Simulation summary

With EAM (force field), we obtain for ordered Zr0.5Ti0.5 in C2/m a ΔH_mix from the P63/mmc end members Zr and Ti of -100.8 meV/atom.